When the initial uptake of tetrakis(dimethylamido)hafnium with no inhibitor on bare W(110) versus 4H-SiC(0001), with one H on each top Si atom (precursor partial pressure 10 Pa) is calculated with transition-state theory on optB88-vdW//r2SCAN+rVV10 (no better than guessing on published processes) (remark: r2SCAN+rVV10 missed its lab check on sticking probabilities; first steps on ideal surfaces, not a film's selectivity; this approach missed its lab check on selectivity; uptake on H-terminated SiC is rough; uptake on W(110) may be too high), the log10 of the uptake rate on W(110) over that on H-terminated SiC (150 °C) is 12.3, the log10 of the uptake rate on W(110) over that on H-terminated SiC (250 °C) is 11.8 and the log10 of the uptake rate on W(110) over that on H-terminated SiC (350 °C) is 11.3.